DFT results

crystal & case & theory & remark & surface energy per unit area (mean of both faces) [J/m^2] & energy with respect to the bulk monoclinic (P21/c) phase [meV per cation] & bulk energy difference ΔE, parent phase minus monoclinic (P21/c) phase [meV per cation] & absolute vacuum-level difference between the two surfaces [eV] \\
\hline
a free-standing (100) film of 6 cation layers cut from polar orthorhombic (Pca21) HfO2 & polar axis c, 1×2 cell, bare & LDA on r2SCAN+rVV10 geometries & not checked against measurements & 1.91 & 550.8 & 48.6 & 0.00 \\